{"compound": "non-crystalline In-Zn oxide of metal composition In:Zn = 2:1", "system": "In atom (bonded to 5 O; 3.69 Å from the defect) at interstitial H (charge -1; as H on metal; nearest metals Zn at 1.6 Å, In at 2.1 Å, In at 3.1 Å, In at 3.6 Å and Zn at 3.6 Å)", "method": "HSE06 on r²SCAN geometries", "remark": "such values missed their lab check, which had only other elements; a learned potential made the glass; usually not the lowest form at this charge", "quadrupole coupling C_Q of ¹¹⁵In [MHz]": -193}
{"compound": "amorphous InGaZnO4 (cooled at 270 K/ps)", "system": "In atom (bonded to 5 O and 1 H; to 6 O without the defect; 2.21 Å from the defect) at an O vacancy holding one H (charge -1; as H on metal; the missing O was bonded to 2 In, 1 Ga and 1 Zn; nearest metals Ga at 1.8 Å, Zn at 1.9 Å, In at 2.3 Å, In at 3.5 Å and In at 3.6 Å)", "method": "r2SCAN meta-GGA", "remark": "such values missed their lab check, which had only other elements; a learned potential made the glass; metals trap two of the electrons, and in HSE06 such forms are almost never as stable as charge +1; includes a lasting rearrangement of the glass", "quadrupole coupling C_Q of ¹¹⁵In [MHz]": 200, "field-gradient asymmetry η": 0.16}
{"compound": "amorphous In-Ga-Zn oxide (In:Ga:Zn = 2:2:1)", "system": "In atom (bonded to 6 O at 2.06 to 2.45 Å) (the higher in coupling of 2 such), defect-free, quenched sample 6", "method": "r2SCAN meta-GGA", "remark": "such values missed their lab check, which had only other elements; a learned potential made the glass", "quadrupole coupling C_Q of ¹¹⁵In [MHz]": 341, "field-gradient asymmetry η": 0.42}
{"compound": "a-In–Ga–Zn–O with cation ratio In:Ga:Zn = 3:1:1", "system": "In atom (bonded to 5 O; 3.58 Å from the defect) at an O vacancy holding one H (charge -1; as H on metal; the missing O was bonded to 3 In; nearest metals In at 1.8 Å, In at 1.9 Å, In at 2.1 Å, Ga at 3.5 Å and In at 3.7 Å)", "method": "HSE06 on r²SCAN geometries", "remark": "such values missed their lab check, which had only other elements; a learned potential made the glass; it may ionize in a larger cell; metals trap two of the electrons, and in HSE06 such forms are almost never as stable as charge +1", "quadrupole coupling C_Q of ¹¹⁵In [MHz]": 396}
{"compound": "a-In–Ga–Zn–O with cation ratio In:Ga:Zn = 10:1:1", "system": "In atom (bonded to 5 O at 2.06 to 2.21 Å) (the 2nd highest in coupling of 3 such), quenched structure 1, no defects", "method": "LAK on r²SCAN geometries", "remark": "such values missed their lab check, which had only other elements; a learned potential made the glass", "quadrupole coupling C_Q of ¹¹⁵In [MHz]": -174}
{"compound": "a-In–Ga–Zn–O with cation ratio In:Ga:Zn = 1:1:2", "system": "In atom (neighbours O at 2.08, 2.10, 2.12 and 2.12 Å; H at 1.82 Å; nearest metal In at 3.08 Å; 1.82 Å from the defect) at interstitial H (charge -1; as H on metal; nearest metals In at 1.8 Å, In at 1.9 Å, Zn at 2.2 Å, Zn at 2.9 Å and Zn at 3.2 Å)", "method": "HSE06 on r²SCAN geometries", "remark": "such values missed their lab check, which had only other elements; a learned potential made the glass; usually not the lowest form at this charge; includes a lasting rearrangement of the glass; the sign means little, as η is near 1", "quadrupole coupling C_Q of ¹¹⁵In [MHz]": 129, "field-gradient asymmetry η": 0.90}
{"compound": "amorphous In2O3", "system": "In atom (bonded to 6 O at 2.16 to 2.30 Å), defect-free, quenched sample 1", "method": "r2SCAN meta-GGA", "remark": "such values missed their lab check, which had only other elements; a learned potential made the glass", "quadrupole coupling C_Q of ¹¹⁵In [MHz]": -126, "field-gradient asymmetry η": 0.71}
{"compound": "a-In–Ga–Zn–O with cation ratio In:Ga:Zn = 1:2:1", "system": "In atom (bonded to 6 O at 2.14 to 2.41 Å), quenched structure 2, no defects", "method": "r²SCAN with semicore states", "remark": "such values missed their lab check, which had only other elements; a learned potential made the glass", "quadrupole coupling C_Q of ¹¹⁵In [MHz]": 238}
{"compound": "a-In–Ga–Zn–O with cation ratio In:Ga:Zn = 1:4:1", "system": "In atom (bonded to 6 O; 3.79 Å from the defect) at interstitial H (charge -1; as H on metal; nearest metals In at 1.9 Å, In at 2.0 Å, Zn at 2.8 Å, In at 2.9 Å and Ga at 3.2 Å)", "method": "LAK on r²SCAN geometries", "remark": "such values missed their lab check, which had only other elements; a learned potential made the glass; usually not the lowest form at this charge", "quadrupole coupling C_Q of ¹¹⁵In [MHz]": -179}
{"compound": "non-crystalline In-Ga oxide of metal composition In:Ga = 3:1", "system": "In atom (bonded to 5 O at 2.07 to 2.19 Å), quenched structure 3, no defects", "method": "r2SCAN meta-GGA", "remark": "such values missed their lab check, which had only other elements; a learned potential made the glass", "quadrupole coupling C_Q of ¹¹⁵In [MHz]": 254, "field-gradient asymmetry η": 0.30}
{"compound": "a-In–Ga–Zn–O with cation ratio In:Ga:Zn = 3:1:2", "system": "In atom (bonded to 5 O; 3.28 Å from the defect) at interstitial H (charge -1; as H on metal; nearest metals Zn at 1.6 Å, Zn at 1.7 Å, Ga at 3.1 Å, In at 3.3 Å and In at 3.3 Å)", "method": "r2SCAN meta-GGA", "remark": "such values missed their lab check, which had only other elements; a learned potential made the glass; usually not the lowest form at this charge", "quadrupole coupling C_Q of ¹¹⁵In [MHz]": -417, "field-gradient asymmetry η": 0.73}
{"compound": "amorphous In-Zn oxide (In:Zn = 5:1)", "system": "In atom (bonded to 6 O at 2.07 to 2.50 Å), defect-free, quenched sample 2", "method": "r²SCAN with semicore states", "remark": "such values missed their lab check, which had only other elements; a learned potential made the glass; the sign means little, as η is near 1", "quadrupole coupling C_Q of ¹¹⁵In [MHz]": 255}
{"compound": "amorphous In-Ga-Zn oxide (In:Ga:Zn = 1:3:2)", "system": "In atom (bonded to 5 O; 3.21 Å from the defect) at interstitial H (charge -1; as H on metal; nearest metals In at 1.8 Å, Ga at 2.7 Å, Ga at 2.7 Å, Zn at 2.8 Å and Zn at 2.9 Å)", "method": "LAK on r²SCAN geometries", "remark": "such values missed their lab check, which had only other elements; a learned potential made the glass; usually not the lowest form at this charge", "quadrupole coupling C_Q of ¹¹⁵In [MHz]": 269}
{"compound": "non-crystalline In-Ga oxide of metal composition In:Ga = 1:1", "system": "In atom (with a share of the trapped electrons; neighbours O at 2.08, 2.11 and 2.27 Å; nearest metal Ga at 2.65 Å; 1.47 Å from the defect) at an O vacancy holding one H (charge -1; as H on metal; the missing O was bonded to 1 In and 2 Ga; nearest metals In at 1.5 Å, Ga at 1.7 Å, Ga at 2.7 Å, Ga at 3.5 Å and In at 3.7 Å)", "method": "r2SCAN meta-GGA", "remark": "such values missed their lab check, which had only other elements; a learned potential made the glass; metals trap two of the electrons, and in HSE06 such forms are almost never as stable as charge +1", "quadrupole coupling C_Q of ¹¹⁵In [MHz]": -421, "field-gradient asymmetry η": 0.85}
{"compound": "a-In–Ga–Zn–O with cation ratio In:Ga:Zn = 2:1:3", "system": "In atom (neighbours O at 2.10, 2.12, 2.16, 2.26 and 2.31 Å; nearest metal Ga at 3.10 Å; 2.56 Å from the defect) at interstitial H (charge +1; as a hydroxyl; nearest metals Ga at 2.4 Å, In at 2.6 Å, In at 2.7 Å, In at 2.8 Å and In at 3.1 Å)", "method": "r2SCAN meta-GGA", "remark": "such values missed their lab check, which had only other elements; a learned potential made the glass", "quadrupole coupling C_Q of ¹¹⁵In [MHz]": 290, "field-gradient asymmetry η": 0.71}
{"compound": "amorphous In-Ga-Zn oxide (In:Ga:Zn = 5:1:3)", "system": "In atom (bonded to 6 O; 3.36 Å from the defect) at interstitial H (charge -1; as H on metal; nearest metals In at 1.8 Å, In at 2.1 Å, Zn at 2.3 Å, In at 3.2 Å and In at 3.3 Å)", "method": "HSE06 on r²SCAN geometries", "remark": "such values missed their lab check, which had only other elements; a learned potential made the glass; usually not the lowest form at this charge; includes a lasting rearrangement of the glass", "quadrupole coupling C_Q of ¹¹⁵In [MHz]": 293}